Computed values

At the rev-vdW-DF2//r2SCAN+rVV10 level, the reaction Hf(NEtMe)4 → Hf(NEtMe)3* + NEtMe* (Hf(NEtMe)4 = tetrakis(ethylmethylamido)hafnium) on Ru(0001) at full monolayer H* coverage on fcc sites (surface cell area 1.01 nm²) (remark: r2SCAN+rVV10 missed its lab check on barriers; a lower path may exist; crowded by its periodic images) shows a barrier height measured from the adsorbed state of 1.30 eV and a saddle-point energy relative to the isolated reactants of 0.24 eV.

At the transition-state theory on optB88-vdW//r2SCAN+rVV10 level, the reaction C4H9S* → C4H9* + S* at a full inhibitor layer of butanethiol (bound by BuSH → C4H9S* + ½ H2; 5.6 per nm²) on bare TiN(100) surface (surface cell area 1.78 nm²) (remark: r2SCAN+rVV10 missed its lab check on layers' densities and losses; the loss may only thin the layer; the product can fall back, so it assumes a further step that takes 1 s; the products may lie far above their lowest places; with estimated vibrations) shows a common logarithm of the net per-site reaction rate in s⁻¹ at 150 °C, competition from other reactions ignored of -25.1.

At the transition-state theory on ωB97M-V//r2SCAN+rVV10 level, H2 adsorbed on a full inhibitor layer of dichlorodimethylsilane (bound by SiMe2Cl2 + H* → SiC2H6Cl* + HCl; 2.8 per nm²) on amorphous SiO2 with 4.1 OH/nm² (A = 1.45 nm², P = 10 Pa) (remark: r2SCAN+rVV10 missed its lab check on layers' densities and losses; one patch of a glass that a learned potential made; the slab has a lower form) shows a log10 of the equilibrium site occupancy (fraction of sites) by the intact molecule at 250 °C, neglecting reactions of -7.5.

According to transition-state theory on r2SCAN+rVV10, the reaction Hf(NMe2)4 → C8H23HfN4* + H* (by C-H scission; Hf(NMe2)4 = tetrakis(dimethylamido)hafnium) at a full inhibitor layer of pentanenitrile (bound by BuCN → C5H8N* + ½ H2; 2.7 per nm²), less one molecule per cell, on clean W(110) (A = 1.48 nm², P = 10 Pa) (remark: not checked against measurements; an unconfirmed saddle; assumes that the H is carried off; other bonds change too; with estimated vibrations) has a common logarithm of the net per-site reaction rate in s⁻¹ at 150 °C, competition from other reactions ignored of 0.9, a common logarithm of the net per-site reaction rate in s⁻¹ at 250 °C, competition from other reactions ignored of -0.6 and a common logarithm of the net per-site reaction rate in s⁻¹ at 350 °C, competition from other reactions ignored of -1.5.

At the transition-state theory on ωB97M-V//r2SCAN+rVV10 level, the reaction O-H* + HfCp(NMe2)3 → O-Hf(C5H5)(NMe2)2* + HNMe2 (HfCp(NMe2)3 = (cyclopentadienyl)tris(dimethylamido)hafnium) at a full inhibitor layer of 1,3-dimethylimidazol-2-ylidene (bound by IMe + H* → C5H9N2*; 0.8 per nm²) on amorphous HfO2 with 6.7 OH per nm² (1.19 nm² cell, gas at 10 Pa) (remark: not checked against measurements; from a constrained structure, not a true saddle; one patch of a glass that a learned potential made; the rate leaves out the wait in a deeper state, so may be far too fast; the top may be a constrained point on the way into the layer; with estimated vibrations) shows a common logarithm of the net per-site reaction rate in s⁻¹ at 250 °C, competition from other reactions ignored of 3.2 and a common logarithm of the net per-site reaction rate in s⁻¹ at 350 °C, competition from other reactions ignored of 1.8.

According to rev-vdW-DF2//r2SCAN+rVV10, the reaction MoH2(PhEt)* + H2 → MoH2(H2)* + PhEt on Si(100)-(2×1), with one H on each dimer atom, carrying the product of Mo(PhEt)2 → Mo(PhEt)* + PhEt (with further changes of bonds) (surface cell area 1.18 nm²) (remark: not checked against measurements; a lower path may exist; the precursor's own reaction is doubtful; the products lie above the transition state) has a barrier height measured from the adsorbed state of 1.80 eV and a saddle-point energy relative to the isolated reactants of 1.73 eV.

According to transition-state theory on optB88-vdW//r2SCAN+rVV10, the reaction Ge-H* + AsH3 → Ge-AsH2* + H2 on H-capped germanium (100)-(2×1) surface, one H on each atom of the dimers (A = 1.28 nm², P = 10 Pa) (remark: r2SCAN+rVV10 missed its lab check on sticking probabilities; a lower path may exist) has a common logarithm of the net per-site reaction rate in s⁻¹ at 150 °C, competition from other reactions ignored of -14.8, a common logarithm of the net per-site reaction rate in s⁻¹ at 250 °C, competition from other reactions ignored of -11.6, a common logarithm of the net per-site reaction rate in s⁻¹ at 350 °C, competition from other reactions ignored of -9.4 and a common logarithm of the net per-site reaction rate in s⁻¹ at 450 °C, competition from other reactions ignored of -7.8.

According to transition-state theory on rev-vdW-DF2//r2SCAN+rVV10, the reaction Ru(EtCp)2 → Ru(EtCp)* + EtCp* (Ru(EtCp)2 = bis(ethylcyclopentadienyl)ruthenium) on bare Cu(110) (1.08 nm² cell, gas at 10 Pa) (remark: this method missed its lab check on sticking probabilities; crowded by its periodic images; the saddle covers only part of the step; with estimated vibrations) has a common logarithm of the net per-site reaction rate in s⁻¹ at 150 °C, competition from other reactions ignored of -3.0, a common logarithm of the net per-site reaction rate in s⁻¹ at 250 °C, competition from other reactions ignored of -2.6, a common logarithm of the net per-site reaction rate in s⁻¹ at 350 °C, competition from other reactions ignored of -2.3 and a common logarithm of the net per-site reaction rate in s⁻¹ at 450 °C, competition from other reactions ignored of -2.8.

According to ωB97M-V//r2SCAN+rVV10, the reaction Ru(C5H5)(CO)2* + H2 → RuH(C5H5)(CO)2* + H* (with that H on an atom that held the fragment, and then RuC7H6O2 leaves to the gas) on a-Ta2O5, 4.7 OH·nm⁻², with O-Ru(C5H5)(CO)2* from CpRu(CO)2Et (O-H* + RuCpEt(CO)2 → O-Ru(C5H5)(CO)2* + C2H6) (surface cell area 1.27 nm²) (remark: not checked against measurements; one patch of a glass that a learned potential made; the slab has a lower form) has a barrier height measured from the adsorbed state of 1.27 eV, a saddle-point energy relative to the isolated reactants of 1.17 eV, a reaction energy to the adsorbed products, relative to the separated reactants of -0.53 eV, a ΔE_rxn (separated reactants → separated products) of 0.53 eV and a by-product desorption energy of 1.06 eV.

According to transition-state theory on r2SCAN+rVV10, the reaction O-H* + MoCl5 → O-MoCl4* + HCl on GaN(0001) with 3/4 ML OH and 1/4 ML H2O on the top-layer Ga atoms (A = 1.05 nm², P = 10 Pa) (remark: this method missed its lab check on sticking probabilities; a higher saddle may lie on the way; a lower, reacted state exists; includes a surface proton's move; other bonds change too; the polar slab has an unscreened field; the slab has a lower form) has a common logarithm of the net per-site reaction rate in s⁻¹ at 150 °C, competition from other reactions ignored of -1.0, a common logarithm of the net per-site reaction rate in s⁻¹ at 250 °C, competition from other reactions ignored of 1.6, a common logarithm of the net per-site reaction rate in s⁻¹ at 350 °C, competition from other reactions ignored of 2.9 and a common logarithm of the net per-site reaction rate in s⁻¹ at 450 °C, competition from other reactions ignored of 2.2.

According to transition-state theory on rev-vdW-DF2//r2SCAN+rVV10, the reaction MoO2Cl2 → MoO2Cl2* (between the inhibitors) at a full inhibitor layer of 1-octanethiol (bound by OctSH → C8H17S* + ½ H2; 5.9 per nm²), less one molecule per cell, on clean Mo(110) (A = 1.54 nm², P = 10 Pa) (remark: not checked against measurements; from a constrained structure, not a true saddle; the reference layer relaxed to a lower form; the top may be a constrained point on the way into the layer; with estimated vibrations) has an E_a(from adsorbed state, 400 °C) in the Arrhenius rate law of 0.56 eV, a log10 of the rate constant from the adsorbed state in s⁻¹ at 400 °C of 8.0, a lg(k_rev/s⁻¹), T = 400 °C of -6.6 and a log10 of the reaction probability per surface collision at 400 °C of -5.0.

At the transition-state theory on optB88-vdW//r2SCAN+rVV10 level, the reaction Ru(EtCp)2 → Ru(EtCp)* + EtCp* (Ru(EtCp)2 = bis(ethylcyclopentadienyl)ruthenium) at a full inhibitor layer of acetic acid (bound by AcOH → C2H3O2* + ½ H2; 6.8 per nm²), less one molecule per cell, on clean Co(0001) (A = 1.47 nm², P = 10 Pa) (remark: not checked against measurements; from a constrained structure, not a true saddle; the inhibitors move aside, over an unknown barrier; with estimated vibrations) shows a log10 of the rate constant from the adsorbed state in s⁻¹ at 250 °C of -27.9.

According to r2SCAN+rVV10, RuO4 adsorbed on clean Rh(111) (surface cell area 0.99 nm²) (remark: a bond of the adsorbed molecule is much longer than in the gas; r2SCAN+rVV10's magnetism here may be an artefact) has a molecular adsorption energy (negative if bound) of -3.52 eV.

At the transition-state theory on r2SCAN+rVV10 level, the reaction C2H5O* + H2O → EtOH + OH* at a full inhibitor layer of ethanol (bound by EtOH → C2H5O* + ½ H2; 4.2 per nm²) on clean Pt(111) (A = 1.67 nm², P = 10 Pa) (remark: this method missed its lab check on layers' densities and losses; other bonds change too; the loss may only thin the layer) shows a common logarithm of the net per-site reaction rate in s⁻¹ at 150 °C, competition from other reactions ignored of -5.5, a common logarithm of the net per-site reaction rate in s⁻¹ at 250 °C, competition from other reactions ignored of -4.2, a common logarithm of the net per-site reaction rate in s⁻¹ at 350 °C, competition from other reactions ignored of -3.2 and a common logarithm of the net per-site reaction rate in s⁻¹ at 450 °C, competition from other reactions ignored of -2.6.

According to optB88-vdW//r2SCAN+rVV10, the reaction O-H* + Ru(EtCp)2 → O-Ru(EtCp)* + EtCpH (Ru(EtCp)2 = bis(ethylcyclopentadienyl)ruthenium) at a full inhibitor layer of (dimethylamino)trimethylsilane (bound by SiMe3(NMe2) + H* → SiC3H9* + C2H7N; 2.8 per nm²) on (0001) surface of wurtzite CoO bearing 5.7 bridging OH groups per square nanometre, representing cobalt native oxide (surface cell area 1.40 nm²) (remark: not checked against measurements; from a constrained structure, not a true saddle; this method nearly closes the oxide's gap) has a saddle-point energy relative to the isolated reactants of 4.78 eV, a barrier height measured from the adsorbed state of 5.60 eV and an E_TS(inhibited) − E_TS(uninhibited), each at its best site of 4.15 eV.

At the HSE06-D3(BJ)//r2SCAN+rVV10 level, the reaction C4H11O3Si* + H2 → Si(nBu)(OH)3 + H* at a full inhibitor layer of butyltrihydroxysilane (bound by Si(nBu)(OH)3 + OH* → SiC4H11O3* + H2O; 3.6 per nm²) on amorphous Al2O3 with 7.2 OH/nm² (surface cell area 1.11 nm²) (remark: r2SCAN+rVV10 missed its lab check on layers' densities and losses; one patch of a glass that a learned potential made; the slab has a lower form) shows a barrier height measured from the adsorbed state of 2.18 eV, a saddle-point energy relative to the isolated reactants of 2.16 eV, a reaction energy to the adsorbed products, relative to the separated reactants of 1.60 eV, a ΔE_rxn (separated reactants → separated products) of 2.89 eV and a by-product desorption energy of 1.29 eV.

According to HSE06-D3(BJ)//r2SCAN+rVV10, the reaction MoO2Cl2 → MoO2Cl* + Cl* at a full inhibitor layer of (dimethylamino)trimethylsilane (bound by SiMe3(NMe2) + H* → SiC3H9* + C2H7N; 2.8 per nm²) on hydroxylated wz-ZnO(0001) slab with a bridging OH surface density of 5.6 nm⁻² (surface cell area 1.44 nm²) (remark: not checked against measurements; the polar slab has an unscreened field; the top may be a constrained point on the way into the layer) has a saddle-point energy relative to the isolated reactants of 0.12 eV and an E_TS(inhibited) − E_TS(uninhibited), each at its best site of 3.78 eV.

At the r2SCAN+rVV10 level, the reaction Hacac → acac* + H* (by O-H scission, with the H going to the surface's N; Hacac = acetylacetone (enol)) on bare c-TaN(100) (distorted) (surface cell area 1.54 nm²) (remark: a structure isn't fully relaxed; its electronic state is in doubt; the ideal slab's distortion is peculiar to this cell) shows a d_TS(H–N) of the bond formed in the reaction of 1.41 Å, an O–H separation at the saddle point for the bond that breaks of 1.25 Å, a lower bound on the magnitude of the imaginary vibrational frequency at the transition state of 1695 cm⁻¹ and a ZPE correction to the transition-state energy, relative to the separated reactants of -0.13 eV.

According to transition-state theory on HSE06-D3(BJ)//r2SCAN+rVV10, H2 adsorbed on amorphous Si3N4 with 4.3 NH2 and 4.3 NH per nm², carrying the product of N-H* + Ru(acac)2(CO)2 → N-Ru(acac)(CO)2* + Hacac (surface cell area 2.33 nm²) (remark: not checked against measurements; one patch of a glass that a learned potential made; the precursor's own reaction is doubtful; the slab has a lower form) has a molecular desorption activation energy from the local Arrhenius slope at 250 °C of 0.34 eV, a log10 k_des (k_des in s⁻¹) for desorption of the intact molecule at 150 °C of 11.3, a log10 k_des (k_des in s⁻¹) for desorption of the intact molecule at 250 °C of 12.1, a log10 k_des (k_des in s⁻¹) for desorption of the intact molecule at 350 °C of 12.6 and a log10 k_des (k_des in s⁻¹) for desorption of the intact molecule at 450 °C of 13.0.

At the transition-state theory on optB88-vdW//r2SCAN+rVV10 (no better than guessing on published processes) level, the initial uptake of bis(tert-butylimido)bis(dimethylamido)molybdenum with no inhibitor on RuO2/Ru(0001) with a disordered oxide layer carrying 3.8 OH per nm² (model native Ru oxide) vs a-SiO2 (4.1 OH nm⁻²) (precursor pressure of 10 Pa) (remark: r2SCAN+rVV10 missed its lab check on sticking probabilities; first steps on ideal surfaces, not a film's selectivity; one patch of a glass that a learned potential made; the slab has a lower form; this approach missed its lab check on selectivity; uptake on SiO2 may be too high; uptake on oxidised Ru may be too high) shows a log10(rate on oxidised Ru / rate on SiO2) at 150 °C of 0.0, a log10(rate on oxidised Ru / rate on SiO2) at 250 °C of 0.0 and a log10(rate on oxidised Ru / rate on SiO2) at 350 °C of 0.0.

At the rev-vdW-DF2//r2SCAN+rVV10 level, the reaction MoCl5 → MoCl4* + Cl* at a full inhibitor layer of (dimethylamino)trimethylsilane (bound by SiMe3(NMe2) → SiC5H14N* + ½ H2; 0.9 per nm²) on bare NiSi(010), in the setting Pnma, whose b is the shortest axis (1.13 nm² cell) (remark: not checked against measurements; an unconfirmed saddle; the slab has a lower form) shows a barrier height measured from the adsorbed state of 0.20 eV.

According to transition-state theory on HSE06-D3(BJ)//r2SCAN+rVV10, the reaction [C4H9S]* + Ru(EtCp)2 → EtCp* + [C4H9S]Ru(EtCp) (Ru(EtCp)2 = bis(ethylcyclopentadienyl)ruthenium) at a full inhibitor layer of butanethiol (bound by BuSH + OH* → C4H9S* + H2O; 5.8 per nm²) on hydroxylated hexagonal La2O3(0001), with 10.0 OH per nm² (1.20 nm² cell, gas at 10 Pa) (remark: not checked against measurements; from a constrained structure, not a true saddle; the slab has a lower form; the surface has many forms, and lower ones may exist; with estimated vibrations) has a log10 of the reaction probability per surface collision at 250 °C of -105.4.

At the transition-state theory on HSE06-D3(BJ)//r2SCAN+rVV10 level, the reaction O-H* + HfCl4 → O-HfCl3* + HCl at a full inhibitor layer of pyridine (bound by pyridine → C5H4N* + H*; 2.0 per nm²) on amorphous MoO3 with 4.1 OH per nm² (a model of molybdenum's native oxide) (1.46 nm² cell, gas at 10 Pa) (remark: not checked against measurements; from a constrained structure, not a true saddle; its electronic state is in doubt; one patch of a glass that a learned potential made; with estimated vibrations) shows an E_a(from adsorbed state, 250 °C) in the Arrhenius rate law of 1.19 eV and a log10 of the rate constant from the adsorbed state in s⁻¹ at 250 °C of 1.6.

According to r2SCAN+rVV10, the reaction Ru(EtCp)(dmpd) → C14H19Ru* + H* (by C-H scission; Ru(EtCp)(dmpd) = (2,4-dimethylpentadienyl)(ethylcyclopentadienyl)ruthenium) on bare C54-TiSi2(001) (1.57 nm² cell) (remark: this method missed its lab check on barriers; a higher saddle may lie on the way; the adsorbed molecule has a nearly broken bond; the slab has a lower form) has a barrier height measured from the adsorbed state of 0.90 eV.

According to transition-state theory on rev-vdW-DF2//r2SCAN+rVV10, bis(ethylcyclopentadienyl)ruthenium adsorbed on a full inhibitor layer of pyridine (bound by pyridine → pyridine*; 1.9 per nm²) on non-crystalline RuO2 skin on Ru(0001) carrying 3.8 OH groups per nm² (native oxide of ruthenium, modelled) (surface cell area 1.57 nm²) (remark: not checked against measurements; its electronic state is in doubt; one patch of a glass that a learned potential made; the reference layer relaxed to a lower form; with estimated vibrations) has a molecular desorption activation energy from the local Arrhenius slope at 250 °C of 0.84 eV, a log10 k_des (k_des in s⁻¹) for desorption of the intact molecule at 150 °C of 8.3, a log10 k_des (k_des in s⁻¹) for desorption of the intact molecule at 250 °C of 10.2 and a log10 k_des (k_des in s⁻¹) for desorption of the intact molecule at 350 °C of 11.5.

At the r2SCAN+rVV10 level, the reaction Hf(NMe2)4 → Hf(NMe2)3* + NMe2* (Hf(NMe2)4 = tetrakis(dimethylamido)hafnium) on bare TiC(100) surface (surface cell area 1.21 nm²) (remark: crowded by its periodic images) shows a Bader partial charge on the reacting Ti atom in the transition-state structure of 1.83 e, a Bader partial charge on the reacting C atom in the transition-state structure of -2.00 e, a Bader partial charge on the reacting Hf atom in the transition-state structure of 2.29 e and a Bader partial charge on the reacting N atom in the transition-state structure of -1.03 e.